According to B2GP-PLYP-D3(BJ)//ωB97X-D3(BJ), the gas-phase dissociative electron attachment e⁻ + GeF(NH2) → Ge(NH2) + F⁻ (remark: not checked against measurements) has a thermochemical threshold energy at 0 K of 2.14 eV.
At the ωB97M-V//ωB97X-D3(BJ) level, gaseous Mo(CO)5(PMe3) (name: pentacarbonyl(trimethylphosphine)molybdenum) (remark: not checked against measurements; more diffuse functions might bind the anion more; the ion is at best metastable; a dipole-bound anion wouldn't show in this basis) shows an adiabatic electron affinity of -0.10 eV.
According to transition-state theory on optB88-vdW//r2SCAN+rVV10, the reaction HfCp(NMe2)3 → C11H22HfN3* + H* (by C-H scission; HfCp(NMe2)3 = (cyclopentadienyl)tris(dimethylamido)hafnium) at a full inhibitor layer of methanesulfonic acid (bound by MeSO3H → CH3SO3* + ½ H2; 5.7 per nm²), less one molecule per cell, on clean ruthenium (0001) surface (in-plane cell area 1.57 nm², pressure of the gas 10 Pa) (remark: not checked against measurements; a product has no bond to the surface, and might desorb; the inhibitors move aside, over an unknown barrier; with estimated vibrations) has a log10 of the reverse rate constant in s⁻¹ (250 °C) of -0.9.
According to RPBE//rev-vdW-DF2, *Si₂Cl₆ → *SiCl₂SiCl₃ + *Cl on t-MoSi₂(112) (tetragonal phase, Si-terminated) (remark: the saddle is mainly another motion than the bond's breaking; the reactant is unbound in this method, so this means little) has an activation barrier from the adsorbed reactant of 0.79 eV.
According to RPBE//rev-vdW-DF2, the loss of one H atom from adsorbed SiHCH3 to the W(110) surface, leaving SiCH3* and H* has an activation barrier from the adsorbed reactant of 0.03 eV.
At the rev-vdW-DF2 level, the band of the umbrella of GeH3 bonded to Si (2 modes per cell) at the reacting site after the step Ge2H6(g) → GeH3* + GeH3* (at the two atoms of one dimer (bare Si and bare Si)) on otherwise H-terminated Si₀.₂₅Ge₀.₇₅(001)-(2×1) (slab model with a cell area of 2.5 nm²) (remark: the product may have lower forms) shows a harmonic wavenumber (intensity-weighted mean) of 744 cm-1.
At the r2SCAN+rVV10//rev-vdW-DF2 level, the reaction 3 IrCp(CO)2(g) + 5 SiH4(g) → Ir3Si5(s) + 3 CpH(g) + 6 CO(g) + 17/2 H2(g) (remark: this method missed its lab check, putting depositions too far uphill) shows an electronic reaction energy of -2.31 eV, a reaction free energy with each gas at 1 bar (200 °C) of -8.18 eV, a reaction free energy with each gas at 1 bar (300 °C) of -9.31 eV and a reaction free energy with each gas at 1 bar (400 °C) of -10.45 eV.
According to HSE06, Zn on Ga's site in β-Ga2O3 in C2/m (charge +1, spin 1, on the Ga site with 4 O at a mean 1.84 Å, about Cs symmetry, nucleus: Ga with 4 O at 1.81 to 1.91 Å, 1.91 Å from the atom with the most spin, mean of 2 alike) (remark: the isotropic part lacks core polarization) has an isotropic ⁶⁹Ga hyperfine coupling a of -31.9 MHz and an axial ⁶⁹Ga hyperfine coupling b (A∥ = a + 2b) of 0.42 MHz.
According to ωB97M-V//ωB97X-D3(BJ), the gas-phase dissociation SiCl3(NHtBu)⁻ → SiCl2(NHtBu) + Cl⁻ (remark: not checked against measurements) has a dissociation energy at 0 K of 1.45 eV.
At the scalar-relativistic r2SCAN level, the aluminum–barium neutral-atom pair in isolation (interaction energy as a fraction of the bare internuclear repulsion, lowest state identified) (remark: not checked against measurements) shows a screening function (0.25 Å apart) of 0.182, a screening function (0.3 Å apart) of 0.146, a screening function (0.35 Å apart) of 0.117, a screening function (0.4 Å apart) of 0.0937, a screening function (0.45 Å apart) of 0.0763 and a screening function (0.5 Å apart) of 0.0632.
At the r2SCAN+rVV10 level, Sc-substituted wurtzite AlN (16.7% cation-site substitution) ((0001) film, +3% biaxial strain, one Al₄₀Sc₈N₄₈ SQS) shows a density of 3.242 g/cm³, an effective polar phonon frequency (perpendicular to c) of 603 cm-1 and an effective polar phonon frequency (along c) of 500 cm-1.
According to r2SCAN-D4//ωB97X-D3(BJ), the gas-phase dissociation GeMe → Ge + CH3 (remark: not checked against measurements; an atom's spin-orbit lowering may be too small) has a bond dissociation energy at 0 K of 2.50 eV.
At the RPBE//rev-vdW-DF2 level, the surface reaction HCO_ads → CH_ads + O_ads on single-crystal Ir(211) (remark: not checked against measurements) shows a reaction energy (each species adsorbed separately) of -0.29 eV.
According to LDA, perovskite-phase SrTiO₃ with Ba occupying 4 of the Sr sites in 8 formula units (one quasi-random cell, (001) film at -2% biaxial strain, space group P42mc, pseudocubic axes a ≤ b, single domain at 0 K and fixed strain) (remark: the same calculation in r2SCAN+rVV10 missed its lab check; for one orientation of the dopants; the cell is polar, so this may be a frozen ferroelectric's response; r2SCAN+rVV10 missed a lab check of how strain shifts anatase's soft mode; omits the quantum motion that keeps real SrTiO3 non-polar) has a polarization induced by 1 MV/cm (normal to the film, in the softer sense) of 3.24 μC/cm² and an energy density stored at 1 MV/cm (normal to the film, in the softer sense) of 1.65 J/cm³.
At the ωB97M-V//PBE0-D3(BJ) in PySCF level, the gas-phase reaction GaH2(SH) → GaH2 + SH (remark: not checked against measurements) shows a bond dissociation enthalpy at 298 K of 371.0 kJ/mol.
At the scalar-relativistic r2SCAN level, the beryllium–tantalum neutral-atom pair in isolation (lowest electronic state found, unrestricted calculation) shows a net number of unpaired spins (0.45 Å apart) of 1, a net number of unpaired spins (0.5 Å apart) of 1, a net number of unpaired spins (0.6 Å apart) of 1, a net number of unpaired spins (0.7 Å apart) of 1, a net number of unpaired spins (0.8 Å apart) of 1 and a net number of unpaired spins (0.9 Å apart) of 1.
According to RPBE on rescaled r2SCAN geometries, a free-standing 0.62 nm thick (111) film of Cu in Fm-3m (3 atomic layers, with 9 Cl atoms/nm² adsorbed in an ordered layer on the top face, 300 K, current along [1-21]) (remark: not checked against measurements; the adsorbed atoms are so close that they probably repel and overlap) has a ballistic conductance per width (Fermi level shifted by -0.2 eV) of 8.87 G₀/nm, a ballistic conductance per width (Fermi level shifted by -0.1 eV) of 8.65 G₀/nm, a ballistic conductance per width (Fermi level shifted by +0.1 eV) of 9.24 G₀/nm and a ballistic conductance per width (Fermi level shifted by +0.2 eV) of 9.48 G₀/nm.
According to r2SCAN, O vacancy with added N near the amorphous Al₂O₃/amorphous InGaZnO₄ interface (z = 1.6 Å into amorphous InGaZnO₄, with z = 0 at interface 2) (remark: one site in one model; a metastable level in HSE06; the glass itself may hold the carrier; the same calculation in HSE06 missed its lab check) has a transition level above valence band of amorphous InGaZnO4 (+1/0) of 0.54 eV and a transition level above valence band of amorphous InGaZnO4 (0/-1) of 0.82 eV.
At the HSE06 level, substitutional Au on the Hf site (Au(Hf)) in m-HfO₂ (net spin moment: 0 μB for charge -1, 1 μB for charge -2) (remark: the host also self-traps holes; such values missed their lab check) shows an emission width at 0 K (hole capture at charge -2) of 0.57 eV.
At the HSE06 on r2SCAN geometries level, an O atom (bonded to 4 In; 2.98 Å from the defect) at an O vacancy holding one H (charge +1; as H on metal; the missing O was bonded to 1 In and 2 Ga; nearest metals Ga at 2.1 Å, In at 2.3 Å, Ga at 2.7 Å, Ga at 3.3 Å and In at 3.5 Å) in amorphous In-Ga oxide (In:Ga = 3:1) (remark: such values missed their lab check; a learned potential made the glass) shows a quadrupole coupling C_Q of ¹⁷O of 3.75 MHz.
At the r2SCAN+rVV10//rev-vdW-DF2 level, an overlayer of SiF species on the ZrSi₂(021) slab terminated by Si atoms (bulk axes c < a < b) (periodic surface cell of 0.92 square nanometres) (remark: not checked against measurements; the surface itself rearranges) shows a mean formation energy per adsorbate (12.0 per nm², against HF(g), SiH4(g) and H2(g)) of -1.21 eV.
According to r2SCAN, an O atom (bonded to 2 In and 2 Zn; 2.83 Å from the defect) at an O vacancy holding two H (charge +2; as one H on metal and a hydroxyl; the missing O was bonded to 2 In and 1 Zn; nearest metals In at 2.1 Å, Zn at 2.1 Å, In at 2.2 Å, Ga at 2.9 Å and Zn at 3.4 Å) in a-InGaZnO₄ model prepared by cooling at 3 K/ps (remark: such values missed their lab check; a learned potential made the glass) has a quadrupole coupling C_Q of ¹⁷O of -2.41 MHz and a field-gradient asymmetry η of 0.74.
At the a collision-limit estimate on PBE0-D3(BJ) with Lindemann falloff level, the gas-phase reaction MoOI4 → MoI4 + O (remark: not checked against measurements) shows a log10 of an upper bound on the rate constant in s⁻¹ (300 °C, in 100 Pa of N2) of -24.0.
At the DD-r2SCAN level, a Zr-site vacancy (V(Zr)) in HfZrO₄ in No. 7 (N↑ − N↓ equivalent to 1 μB at q = -3 and 0 μB at q = -4, higher-lying local minimum at q = -4) (remark: one charge is never the lowest (negative U)) shows a mass-weighted displacement ΔQ between the charge states (-3/-4) of 3.33 amu^½ Å and a largest displacement of an atom between the charge states (-3/-4) of 0.26 Å.